{"compound": "Sr₂Au₂Al", "space_group": "C2/c", "method": "r2SCAN meta-GGA", "resistivity times mean free path along worst axis [×10⁻¹⁶ Ω m²]": 30.4}
{"compound": "TlHgVO₅", "space_group": "C2/c", "method": "r2SCAN meta-GGA", "hole mass (at 7° from c) [m_e]": 1.2, "hole mass (along b) [m_e]": 1.4, "hole mass (at 7° from the normal to the bc plane) [m_e]": 4.1}
{"compound": "Be₃Fe₄Si₃O₁₂Se", "space_group": "P2", "method": "r2SCAN+U", "hole mass (at 2° from [101]) [m_e]": 24, "hole mass (along b) [m_e]": 29, "hole mass (at 2° from [10−1]) [m_e]": 43}
{"compound": "Ti₅Ru₆Sb", "space_group": "Immm", "system": "Mössbauer hyperfine parameters of 121Sb", "method": "r2SCAN meta-GGA", "isomer shift against InSb (Sb) [mm/s]": 3.79, "quadrupole coupling (Sb) [mm/s]": -0.90, "field gradient Vzz (Sb) [×10²¹ V/m²]": 2.06, "field gradient's asymmetry (Sb)": 0.77}
{"compound": "Gd(CN₂)Cl", "space_group": "P2₁/m", "method": "r2SCAN meta-GGA", "hole mass (at 23° from a) [m_e]": 1.3, "hole mass (at 7° from [101]) [m_e]": 6.1, "hole mass (along b) [m_e]": 6.4}
{"compound": "HfZr₅Ti₂", "space_group": "Immm", "method": "r2SCAN meta-GGA", "resistivity times mean free path along worst axis [×10⁻¹⁶ Ω m²]": 20.6}
{"compound": "EuCu", "space_group": "Pm3̄m", "method": "r2SCAN meta-GGA", "mean Bader charge (Eu) [e]": 1.11, "mean Bader charge (Cu) [e]": -1.11}
{"compound": "Cs₃Rb₃Te₂Se₄", "space_group": "P6̄2m", "method": "r2SCAN+rVV10", "electron density of states mass [m_e]": 2.2, "effective density of conduction states at 300 K [per cm³]": 8.1e+19, "distance to the next conduction band [eV]": 0.22, "hole mass [m_e]": 2.3, "hole density of states mass [m_e]": 6.6, "effective density of valence states at 300 K [per cm³]": 4.3e+20}
{"compound": "Zr₃Fe₂Pd", "space_group": "P4/mmm", "method": "r2SCAN meta-GGA", "field gradient Vzz (Fe) [×10²¹ V/m²]": 1.13, "field gradient's asymmetry (Fe)": 0.00, "field gradient Vzz (Pd) [×10²¹ V/m²]": -6.09, "field gradient's asymmetry (Pd)": 0.00, "quadrupole coupling size (Pd) [MHz]": 97.2, "highest NQR line (Pd) [MHz]": 29.2}
{"compound": "C₂₆H₂₈CdN₄O₈", "space_group": "P1̄", "method": "r2SCAN+rVV10", "elastic constant (C24) [GPa]": 0.8, "elastic constant (C25) [GPa]": 1.8, "elastic constant (C26) [GPa]": 1.5, "elastic constant (C34) [GPa]": -8.0, "elastic constant (C35) [GPa]": 6.2, "elastic constant (C36) [GPa]": -2.2}
{"compound": "NaAg₂HfF₈", "space_group": "P2/m", "method": "r2SCAN+rVV10", "formation energy [eV per atom]": -2.70}
{"compound": "GdPdHg", "space_group": "P-62m", "method": "r2SCAN meta-GGA", "electrons per atom (filled shells, Hg 5d)": 9.9, "band centre from the Fermi level (filled shells, Hg 5d) [eV]": -7.77}
{"compound": "Sc₅Bi", "space_group": "Cmmm", "method": "r2SCAN meta-GGA", "colour CIELAB (L*)": 72, "colour CIELAB (a*)": 2, "colour CIELAB (b*)": 2, "colour CIELAB (C*)": 3}
{"compound": "tetragonal tungsten bronze Ba₃Ta₅O₁₅", "method": "r2SCAN meta-GGA", "states at the Fermi level [per eV per atom]": 0.10}
{"compound": "UCuAs₂", "space_group": "P4/nmm", "method": "r2SCAN meta-GGA", "mean Bader charge (U) [e]": 1.61, "mean Bader charge (Cu) [e]": 0.09, "mean Bader charge (As) [e]": -0.85}
{"compound": "CsLi₇(P₂O₇)₂", "space_group": "P1̄", "method": "r2SCAN meta-GGA", "mean Bader charge (Cs) [e]": 0.91, "mean Bader charge (Li) [e]": 0.91, "mean Bader charge (P) [e]": 3.87, "mean Bader charge (O) [e]": -1.62}